Calculations on monoclinic Al2La3Si4 (space group C2/m, monoclinic) with r2SCAN yield a formation energy of -0.7 eV per atom.

Calculations on monoclinic Bi3AgCa3 (space group C2/m, monoclinic) with r2SCAN+rVV10 yield a mean Bader charge (Ca) of 1.38 e, a mean Bader charge (Ag) of -0.44 e and a mean Bader charge (Bi) of -1.23 e.

With r2SCAN, we obtain for monoclinic AuGeTeO6 (space group C2/c, monoclinic) a bulk modulus of 114 GPa.

Calculations on monoclinic Co5NiTe12 (space group C2/m, monoclinic) with r2SCAN+rVV10 yield a mean Bader charge (Ni) of 0.04 e, a mean Bader charge (Co) of 0.09 e and a mean Bader charge (Te) of -0.04 e.